formula & case & method & remark & result \\
\hline
H-capped In$_{0.5}$Ga$_{0.5}$P(001)-(2×2) & band of the bend of PH bonded to Ga, In and P (the lower in wavenumber of 2 such; one mode per cell) at the reacting site before the step Zn(CH3)2(g) + H* → ZnCH3* + CH4(g) (at a surface P atom; with one H on each dimer), 1.3 nm² cell & PBEsol & not checked against measurements & infrared intensity (per cell, field normal to the surface) 0.0 km/mol \\
Si$_3$N$_4$(0001) (β phase, clean surface) & band of the rock of CH3 bonded to N (the 2nd highest in wavenumber of 3 such; 2 modes per cell) at the reacting site after the step SiMe3(NMe2) → SiMe3* + NMe2*, 1.5 nm² cell & rev-vdW-DF2 & not checked against measurements; the product may have lower forms & infrared intensity (per cell, field normal to the surface) 0.2 km/mol \\
hydroxylated α-cristobalite SiO$_2$(101) (single silanols, 4.9 OH/nm²) & band of the O-H stretch of OH bonded to Hf (the lower in wavenumber of 2 such; one mode per cell) at the reacting site after the step Hf-O-H* + Ti(OMe)4 → Hf-O-Ti(OMe)3* + MeOH (earlier: HfCl4 binds at O-H and loses Cl as HCl, then H2O replaces the grafted group's Cl with OH, releasing HCl (three times)), 1.6 nm² cell & PBEsol & not checked against measurements; the product may have lower forms; rough, from few k-points & infrared intensity (per cell, summed over both in-plane directions) 63 km/mol \\
hydroxyl-covered (0001) face of alpha-Al$_2$O$_3$ with 15.3 bridged OH groups/nm² & band of the O-H stretch of weakly hydrogen-bonded OH bonded to two Al (the higher in wavenumber of 2 such; one mode per cell) at the reacting site before the step O-SiMe3* + AlMe3 → O-AlMe2* + SiMe4 (earlier: SiMe3(NMe2) binds at O-H and loses NMe2 as HNMe2), 1.4 nm² cell & PBEsol & not checked against measurements & infrared intensity (per cell, field normal to the surface) 61 km/mol \\
OH/Si(111) at 1 ML coverage (one OH atop each surface Si) & band of the antisymmetric Si-O stretch of O bonded to two Si (one mode per cell) at the reacting site after the step O-H* + SiMe3(NMe2) → O-SiMe3* + HNMe2, 1.2 nm² cell & PBEsol & not checked against measurements; an idealized termination; the product may have lower forms & infrared intensity (per cell, field normal to the surface) 270 km/mol \\
Mo(110) bearing 0.5 ML O at threefold hollow sites in a (2×1) arrangement & band of the symmetric Mo-N stretch of N bonded to two C and two Mo (mixed with the torsion of CH3 bonded to N; motion of the slab's own bonds; one mode per cell) at the reacting site after the step SiMe3(NMe2) → SiMe3* + NMe2*, 1.1 nm² cell & r²SCAN+rVV10 & not checked against measurements; the product may have lower forms; less sure, as it couples to atoms that were held & infrared intensity (per cell, field normal to the surface) 1.6 km/mol \\
hydroxylated monoclinic HfO2(-111), with 2.3 terminal OH and 2.3 bridging OH per nm² & band of the C-C stretch of CH bonded to two C and Ru (the lower in wavenumber of 2 such; one mode per cell) at the reacting site after the step O-H* + RuCp2 → O-Ru(C5H5)* + CpH, 1.3 nm² cell & rev-vdW-DF2 & not checked against measurements; the product may have lower forms & infrared intensity (per cell, field normal to the surface) 6.8 km/mol \\
Si0.5Ge0.5(100), with OH on each dimer's Si and H on its Ge, on alternate sides of the row & band of the C-H stretch of CH3 bonded to N (one mode per cell) at the reacting site after the step O-H* + Hf(NMe2)4 → O-Hf(NMe2)3* + HNMe2, 1.2 nm² cell & PBEsol & not checked against measurements; one random arrangement of the alloy; the product may have lower forms; rough, from few k-points & infrared intensity (per cell, summed over both in-plane directions) 3.0 km/mol \\
clean Ru(0001) surface & band of the antisymmetric C-H stretch of CH3 bonded to three Ru (2 modes per cell) at the reacting site after the step SiMe3* → SiMe2* + Me* (earlier: SiMe3(NMe2) dissociates at its bond to NMe2), 1.0 nm² cell & PBEsol & not checked against measurements; the product may have lower forms & infrared intensity (per cell, field normal to the surface) 0.2 km/mol \\
GaAs(110), with one OH on each top Ga and one H on each top As & band of the bend of OH bonded to Ga (the higher in wavenumber of 2 such; one mode per cell) at the reacting site after the step O-H* + SiMe3(NMe2) → O-SiMe3* + HNMe2, 1.4 nm² cell & PBEsol & not checked against measurements; the product may have lower forms & infrared intensity (per cell, field normal to the surface) 14 km/mol \\
clean Au(111) surface & band of the skeletal bend at N bonded to two Au and two C (mixed with the rock of CH3 bonded to N; the higher in wavenumber of 2 such; one mode per cell) at the reacting site after the step SiMe3(NMe2) → SiMe3* + NMe2*, 1.2 nm² cell & r²SCAN+rVV10 & not checked against measurements; the real surface's full reconstruction is left out; the product may have lower forms & infrared intensity (per cell, field normal to the surface) 0.3 km/mol \\
GaN(0001) with a full mixed monolayer on the first-layer Ga atoms (75% NH$_2$, 25% NH$_3$) & band of the symmetric N-H stretch of weakly hydrogen-bonded NH2 bonded to Ga (6 modes per cell), 1.0 nm² cell & r²SCAN+rVV10 & not checked against measurements; the slab has an unscreened polarization field & infrared intensity (per cell, field normal to the surface) 0.7 km/mol \\
bare Ir(111) & band of the symmetric Pt-C stretch of CH3 bonded to Pt (one mode per cell) at the reacting site after the step Pt(MeCp)Me3 → C9H15Pt* + H* (Pt(MeCp)Me3 dissociates at a C-H bond of the ring's methyl), 1.0 nm² cell & PBEsol & not checked against measurements; the product may have lower forms & infrared intensity (per cell, field normal to the surface) 2.0 km/mol \\
hydroxylated ($\bar{1}$11) surface of monoclinic ZrO$_2$ with 4.5 bridging OH groups per nm² & band of the O-H stretch of OH bonded to two Zr (one mode per cell) at the reacting site after the step O-H* + HfCl4 → O-HfCl3* + HCl, 1.3 nm² cell & rev-vdW-DF2 & not checked against measurements; the product may have lower forms & infrared intensity (per cell, field normal to the surface) 20 km/mol \\
amorphous InGaZnO4 with 6.9 OH per nm² & band of the Ga-O stretch of O bonded to Ga and Si (one mode per cell) at the reacting site after the step O-Si(SiCl3)Cl2* + H2O → O-Si(SiCl3)Cl(OH)* + HCl (earlier: Si2Cl6 binds at O-H and loses Cl as HCl; SiCl3 = trichlorosilyl), 1.2 nm² cell & r²SCAN+rVV10 & not checked against measurements; one small patch, and a learned potential made the glass; the product may have lower forms & infrared intensity (per cell, field normal to the surface) 22 km/mol \\
bare Al(111) & band of the rock of CH3 bonded to N (the highest in wavenumber of 3 such; one mode per cell) at the reacting site before the step SiMe3* → SiMe2* + Me* (earlier: SiMe3(NMe2) dissociates at its bond to NMe2), 1.1 nm² cell & rev-vdW-DF2 & not checked against measurements & infrared intensity (per cell, field normal to the surface) 1.4 km/mol \\